| formula | space group | case | experiment | theory | remark | result |
|---|---|---|---|---|---|---|
| CdHg3Se4 | #121 | bismuth substitutional on selenium, 1/16 substitution | - | HSE06 | doubtful: the moment doesn't fit the electron count, so bands are partly filled on this k-mesh | calculated E_gap (HOMO-LUMO) 0.000 eV; total spin magnetic moment of the cell 0.750 μ_B; max. atomic spin moment m_s 0.215 μ_B |
| MoIr2Co(100) | #139 | slab thickness = 5.7 Å | - | r²SCAN+rVV10 | - | net magnetization 0.57 μB per atom |
| Sc3Cu4Si4 | #12 | lead substitutional on silicon (3-fold site), 1/12 substitution | - | HSEsol | - | density of electronic states g(E) within roughly 0.4 eV on either side of the Fermi level 0.178 states/eV per atom |
| Li3Al2GaS6 | #8 | - | - | PBEsol | - | average volume per atom 17.4 Å^3/atom |
| LaYBi | I4/mmm | Sr substituting for La, 1 in 10 | - | r2SCAN | - | unit cell dimension a 4.562 angstrom; lattice parameter c 17.99 angstrom; average of the 8 shortest interatomic distances from the doping site 3.413 angstrom; ΔV_atom/V_atom 0.544 % |
| CdHg3Ge2Te8 | #5 | - | - | PBEsol | - | CBM effective mass 0.07 m_0 |
| Ag2CuSnTe4 | #121 | - | - | BEEF-vdW | doubtful: it includes the strain energy of another functional's geometry | formation enthalpy -0.07 eV atom⁻¹ |
| In6NPAs4 | #6 | neutral missing arsenic atom (site 2 of 4), vs. pure elements, 24 atoms/cell | - | PBEsol | - | defect formation energy 1.90 eV |
| Cd5STe4 | R3m | (11-20) surface, 4.5 Å film | - | r2SCAN | - | VBM depth below vacuum 5.73 eV |
| WRh | #2 | - | WRh (phase not stated): band gap = 0 eV (a metal, no gap) | r2SCAN | - | calculated band-gap energy 0.00 eV |
| MgY2AlN | #123 | neutral yttrium-on-aluminum antisite, periodic cell with 30 atoms | - | HSE06 | - | density of electronic states g(E) within roughly 0.4 eV on either side of the Fermi level 0.396 states/eV per atom |
| D019 Ni3In | - | silver substitutional on nickel, dopant: Ag, 5.56% | - | PBEsol | - | density of electronic states g(E) within roughly 0.4 eV on either side of the Fermi level 1.188 states/eV per atom; max. atomic spin moment m_s 0.131 μ_B |
| La3ZnIn2(110) | #123 | slab thickness = 10.6 Å | - | r2SCAN | - | surface energy 0.80 J/m^2 |
| Sc4Pt2AgCu | #166 | - | - | PBEsol | - | density of electronic states g(E) within roughly 0.4 eV on either side of the Fermi level 0.702 states/eV per atom |
| ScZr4N4(001) | #87 | slab thickness = 9.1 Å | - | HSE06 | - | workfunction 2.49 eV |
| HfRhNiZn | I-4m2 | - | - | HSE06 | doubtful: it includes the strain energy of another functional's geometry | formation enthalpy -0.70 eV atom⁻¹ |
| HgZnS2 | Pmc21 | (010) surface, 13.8 Å film | - | HSE06 | - | VBM depth below vacuum 6.29 eV |
| SrAuP(100) | #109 | slab thickness = 10.7 Å | - | rev-vdW-DF2 | doubtful: it includes the strain energy of another functional's geometry | surface energy 1.05 J/m^2 |
| V4Ru4Ni5 | I4/m | (100) surface, 9.2 Å film | - | r²SCAN+rVV10 | - | density of electronic states g(E) within roughly 0.2 eV on either side of the Fermi level 0.840 states/eV per atom |
| HfTi5Rh8In2 | #10 | - | - | HISS | - | density of electronic states g(E) within roughly 0.4 eV on either side of the Fermi level 0.408 states/eV per atom |
| HfWZn4 | #216 | neutral zinc-on-tungsten antisite, vs. pure elements, 24 atoms/cell | - | WC | doubtful: it includes the strain energy of another functional's geometry | defect formation energy -0.36 eV |
| MgZn7O8 | #8 | neutral missing zinc atom (site 3 of 7), vs. pure elements, 32 atoms/cell | - | r²SCAN+rVV10 | doubtful: it includes the strain energy of another functional's geometry | defect formation energy 6.17 eV |
| ZrVRh6 | #123 | molybdenum substitutional on vanadium, 1/4 substitution | - | r2SCAN | - | energy of substitution 0.49 eV |
| Pt4Ni3Ga(100) | #139 | slab thickness = 5.8 Å | - | HSE12s | doubtful: the cells may be in different spin or electronic states, so their differences needn't come from the stated change | net magnetization 0.63 μB per atom |
| SnSi2 | #10 | arsenic substitutional on silicon (site 2 of 4), 1/16 substitution | - | optB88-vdW | doubtful: it includes the strain energy of another functional's geometry | energy of substitution 0.15 eV |
| Ni2Cu7 | #189 | - | - | r²SCAN+rVV10 | - | density of electronic states g(E) within roughly 0.4 eV on either side of the Fermi level 0.635 states/eV per atom |
| Ru5Ir6Co(001) | #71 | slab thickness = 5.7 Å | - | PBEsol | - | net magnetization 0.14 μB per atom |
| La3In2Ga2 | C2/m | (010) surface, 6.2 Å film | - | r2SCAN | - | workfunction 3.23 eV |
| Ti3Te2 | I4/mmm | neutral Ti vacancy (10-fold site), 45-atom cell | - | mBEEF | - | density of electronic states g(E) within roughly 0.4 eV on either side of the Fermi level 0.758 states/eV per atom |
| AuCu3-type UPb3 | #221 | neutral lead-on-uranium antisite, uranium-rich, 32 atoms/cell | - | PBEsol | not the ground state | defect formation energy -0.18 eV |
| TiSn2PtSe8 | #1 | neutral missing selenium atom (site 7 of 8), vs. pure elements, 24 atoms/cell | - | rVV10 | - | defect formation energy 1.60 eV |
| SnGe4S2Te3 | #8 | neutral missing germanium atom (site 1 of 4), vs. pure elements, 30 atoms/cell | - | revTPSS | doubtful: it includes the strain energy of another functional's geometry | defect formation energy 0.32 eV |